When a Ga atom (bonded to 5 O at 1.88 to 1.95 Å) in amorphous InGaO_x (In/Ga = 1/5) (defect-free, melt-quenched sample 4) is calculated with r²SCAN (remark: such values missed their lab check; a learned potential made the glass), the ⁷¹Ga quadrupolar coupling constant C_Q is -7.9 MHz and the asymmetry parameter of the nuclear quadrupole interaction is 0.83.
We ran HSE06 on a Mn-for-Hf substitution in HfZrO$_4$ (HZO) (Pc) (polar orthorhombic phase, Hf and Zr in alternate (001) planes, charge 0, spin 3/2, about C1 symmetry, nucleus: O with 1 Mn at 2.00 Å, 1 Hf at 2.13 Å and 2 Zr at 2.13 to 2.31 Å, 2.0 Å from the atom with the most spin) and found that its p-orbital spin population in the atom's PAW sphere is -0.038 electrons.